Computed values

PtSi(110)//Si0.5Ge0.5(111) interface, Te on Ge/Si site (1.25×10¹⁴ atoms/cm²) was studied in r2SCAN (remark: a nearly equal site gives another shift; a lone dopant may differ; an idealized interface; this method failed its lab check), where its solute energy relative to the main interface site (substituted for Si, second atomic layer on the PtSi side) equals 0.01 eV and its dopant energy on the Si sublattice deep inside PtSi, relative to the primary interface site equals 2.45 eV.
Within r2SCAN, crystalline TiWC2 on a ZrO2 substrate, with 2 O/nm² at the interface (remark: a learned potential made the glass) is found to have a work function of the metal surface exposed by separating the interface of 5.147 eV and an unrelaxed work of separation of 2.766 J m⁻².
the Al0.6875Ga0.3125As0.375Sb0.625/In0.125Ga0.875As0.4375Sb0.5625 interface, pseudomorphic on InP(001) was studied in HSE06 with spin–orbit coupling, where its conduction band offset of In0.125Ga0.875As0.4375Sb0.5625 with respect to Al0.6875Ga0.3125As0.375Sb0.625 equals -0.556 eV, its valence band offset of Al0.6875Ga0.3125As0.375Sb0.625 with respect to In0.125Ga0.875As0.4375Sb0.5625 equals -0.268 eV, its computed Eg(Al0.6875Ga0.3125As0.375Sb0.625) equals 1.392 eV and its computed Eg(In0.125Ga0.875As0.4375Sb0.5625) equals 0.568 eV.
Within HSE06 with spin–orbit coupling, the CdS/MgS0.375Se0.3125Te0.3125 interface, pseudomorphic on InP(001) is found to have a conduction band offset of MgS0.375Se0.3125Te0.3125 with respect to CdS of 1.354 eV, a valence band offset of CdS with respect to MgS0.375Se0.3125Te0.3125 of -0.483 eV, a computed Eg(CdS) of 2.092 eV and a computed Eg(MgS0.375Se0.3125Te0.3125) of 2.963 eV.
Within r2SCAN, SiO2(amorphous)/HfO2(largely crystalline) with a layer of 75% Mg–25% Ta mixed oxide (remark: a learned potential made the glass) is found to have a threshold voltage shift of -0.267 V, a thickness increment Δt of 1.932 Å and an energy per cation relative to the crystalline oxide of 0.074 eV.
Within r²SCAN+rVV10, P-3m1 CaMg2Sb2(0001) on Pnma SrCaSn(100) is found to have an ideal work of separation (W_sep) of 0.89 J m⁻², a shortest film–substrate distance of 2.78 Å and an interface dipole barrier of 0.71 eV.
Within HSE06 with spin–orbit coupling, the Zn0.5Mg0.5S0.5Te0.5/Zn0.0625Mg0.9375S0.1875Se0.8125 interface, pseudomorphic on InP(001) is found to have a conduction band offset of Zn0.0625Mg0.9375S0.1875Se0.8125 with respect to Zn0.5Mg0.5S0.5Te0.5 of -0.115 eV, a valence band offset of Zn0.5Mg0.5S0.5Te0.5 with respect to Zn0.0625Mg0.9375S0.1875Se0.8125 of 1.109 eV, a computed Eg(Zn0.5Mg0.5S0.5Te0.5) of 2.483 eV and a computed Eg(Zn0.0625Mg0.9375S0.1875Se0.8125) of 3.477 eV.
Within r²SCAN+rVV10, Sr(111) on TiC(110) (rock salt structure) is found to have a film–substrate separation of 2.10 Å.